With DFT (LDA), we obtain for S substituting for Se in Pd5InSe (P4/mmm) (1 in 4) a density of electronic states g(E) within roughly 0.4 eV on either side of the Fermi level of 0.432 states/eV per atom.

Calculations on the O_{i} (q = 0) defect in CoPdO3 (R-3, no. 148) (supercell of 40 atoms) with r2SCAN+rVV10 (remark: doubtful: a missing or small moment may come from starting with too little spin, or none) yield a density of electronic states g(E) within roughly 0.4 eV on either side of the Fermi level of 0.624 states/eV per atom.

Calculations on Mg7ReC12 (Cm) (far pair) with MS1 (remark: doubtful: the moment doesn't fit the electron count, so bands are partly filled on this k-mesh) yield a total spin moment per cell of 1.334 μB and a maximum atom-resolved spin moment of 0.552 μB.

Calculations on MnNiCo6B4 (Amm2, no. 38) with DFT-PBEsol yield a magnetization M of 0.52 μ_B/atom.

With r2SCAN+SOC, we obtain for the FrCdP(100) surface (P4/nmm, no. 129) (6.7 Å thin film) (remark: doubtful: it includes the strain energy of another functional's geometry) a surface formation energy of 0.41 J m-2.

Calculations on the Au_{Sn} defect in cotunnite-type stannous chloride (Pnma, no. 62) (sublattice concentration 1/8) with rev-vdW-DF2 yield an a-axis lattice constant of 7.855 angstrom, a unit-cell edge length b of 4.252 angstrom, a unit-cell parameter c of 9.341 angstrom, a mean distance between the dopant and its 7 nearest neighbours of 2.908 angstrom and a ΔV/V (per-atom volumes) of 0.241 %.

With DFT-PBEsol, we obtain for Ag2HgO4 (I4_1/a, no. 88) (remark: doubtful) a hole effective mass (harmonic mean over directions) of 2.518 m₀.

With DFT-PBEsol, we obtain for substitutional vanadium on the Ta site in HfZrTa2Ge2 (I4mm, no. 107) (sublattice concentration 1/10) a density of electronic states g(E) within roughly 0.4 eV on either side of the Fermi level of 0.493 states/eV per atom.